First-principles data

Formula	Case	Theory	Remark	Result
thermal ALD of Rh on Rh(111) using Rh(CH2CHCH2)3 and H2O2	doses: 10 Pa for 2 s then 100 Pa for 10 s, with 5 s purges	a mean-field microkinetic model on r²SCAN+rVV10//rev-vdW-DF2 (worse than guessing on published processes)	this model missed its lab check; depends on steps whose barriers are unknown; the model has no sink for the precursor's carbon, so any that stays limits growth; the slab's lower magnetic state isn't used; self-limited growth	net growth per cycle (GPC) of Rh at 300 °C 1.5 atoms/nm²; net growth per cycle (GPC) of Rh at 400 °C 1.6 atoms/nm²
thermal ALD of RhSi on Si-terminated MnP-type RhSi(011) (axes b < a < c) from RhF6, then SiH2I2	doses: 10 Pa for 2 s then 100 Pa for 10 s, with 5 s purges	a mean-field microkinetic model on RPBE//rev-vdW-DF2 (worse than guessing on published processes)	this model missed its lab check; some by-products' volatility is assumed; saturation is unsure, as dense layers rebuild the surface; no growth of RhSi, with solid RhF3 favoured; that may be false, as this functional puts deposition too far uphill	net growth per cycle (GPC) of Rh at 100 °C 0.00 atoms/nm²; net growth per cycle (GPC) of Si at 100 °C 0.00 atoms/nm²